Computed values

| crystal | case | functional | remark | intensity-weighted harmonic frequency ΣI_iω_i/ΣI_i [1/cm] |
|---|---|---|---|---|
| α-cristobalite SiO2(101) with 4.9 single silanols per nm² | band of the umbrella of CH3 bonded to N (mixed with the antisymmetric deformation of CH3 bonded to Si; 2 modes per cell) at the reacting site after the step O-H* + SiMe2(NMe2)2 → O-SiMe2(NMe2)* + HNMe2, 1.6 nm² cell | DFT (PBEsol) | such values missed their lab check in r2SCAN+rVV10; the product may have lower forms | 1389 |